First-principles data

With PBEsol, we obtain for the (11$\bar{2}$0) face of La$_{2}$O$_{2}$Se in P$\bar{3}$m1, no. 164 (slab thickness = 4.0 Å) an EA of 2.0 eV.
Experiment gives CdS (P63mc) an electron affinity of 4.5 eV (n-type). Calculations on the (110) face of zinc-blende CdS (slab thickness = 12.6 Å) with HSE06@PBE yield an EA of 4.4 eV.
In the lab, SnS2 (P-3m1) shows an electron affinity of 4.2 eV. Calculations on a sheet of 2H-SnS2 in P-3m1 (1 layer) with optB88-vdW yield an EA of 5.4 eV.
Calculations on the (111) surface of antifluorite Na2S in Fm-3m (3.8 Å film) with PBE yield an EA of 1.7 eV.
With HSE06, we obtain for a free-standing 2D crystal of CrSiTe$_{3}$ (remark: doubtful: the step to a band edge, which was taken from another method's bands, may not hold here) an EA of 4.2 eV.
Calculations on a free-standing 2D crystal of WSeTe in R3m, no. 160 (3-layer) with r²SCAN+D3(BJ) (remark: doubtful) yield an EA of 3.3 eV.
Calculations on the (010) surface of GeSn2N4 in P21/m (8.3 Å film) with r²SCAN yield an EA of 5.5 eV.
Calculations on a free-standing 2D crystal of WSSe in P$\bar{3}$m1, no. 164 (2-layer) with PBE+D3(BJ) yield an EA of 3.4 eV.
With PBEsol, we obtain for the (0001) face of β-Sn$_{3}$N$_{4}$ in P6$_{3}$/m, no. 176 (slab thickness = 5.2 Å) an EA of 5.6 eV.
With r²SCAN, we obtain for the (001) face of lacunar spinel GaV$_{4}$S$_{8}$ in F$\bar{4}$3m, no. 216 (slab thickness = 4.8 Å) (remark: doubtful) an EA of 5.1 eV.
Calculations on the (110) face of zinc-blende HgSe in F$\bar{4}$3m, no. 216 (slab thickness = 17.4 Å) with PBEsol yield an EA of 5.2 eV.
With PBE, we obtain for the (001) face of AlScO$_{3}$ in C2/m, no. 12 (slab thickness = 11.5 Å) an EA of 3.1 eV.
With r²SCAN, we obtain for the (001) surface of SnGeO4 in P-421m (12.2 Å film) an EA of 5.6 eV.
Calculations on the (11-20) surface of ferroelectric LiTaO3 in R3c (7.7 Å film) with PBEsol yield an EA of 3.9 eV.
Calculations on the (11$\bar{2}$0) face of InBP$_{2}$ in R3m, no. 160 (slab thickness = 7.3 Å) with PBE+D3(BJ) yield an EA of 4.4 eV.
Calculations on the (100) face of lautite (CuAsS) (slab thickness = 11.3 Å) with rSCAN yield an EA of 4.2 eV.
Calculations on the (11$\bar{2}$0) face of AlYO$_{3}$ in R$\bar{3}$c, no. 167 (slab thickness = 8.0 Å) with PBE yield an EA of 2.5 eV.
Calculations on the (11$\bar{2}$0) face of Al$_{2}$Ga$_{2}$InSb$_{5}$ in R3m, no. 160 (slab thickness = 8.8 Å) with r²SCAN0+D4 yield an EA of 3.5 eV.
With HSE06@PBE, we obtain for a free-standing 2D crystal of Sb$_{4}$Se$_{3}$Te$_{3}$ in Pm, no. 6 (1-layer slab) (remark: doubtful) an EA of 4.4 eV.
With LDA, we obtain for a sheet of Ge2SSe in P21/m (1 layer) an EA of 3.5 eV.
With PBE, we obtain for the (010) face of GeSi$_{2}$N$_{4}$ in P2$_{1}$/m, no. 11 (slab thickness = 5.9 Å) an EA of 4.6 eV.
With r²SCAN, we obtain for a neutral vacancy on the sulfur sublattice (next to 2 Mo and 1 Nb) in a sheet of ReMoNbS$_{6}$ (27-atom supercell) an EA of 4.9 eV.
With r²SCAN, we obtain for the (100) face of Pd$_{2}$TeSe$_{3}$ in P2$_{1}$, no. 4 (slab thickness = 12.1 Å) an EA of 4.4 eV.
Calculations on a free-standing 2D crystal of InTe with PBEsol yield an EA of 3.9 eV.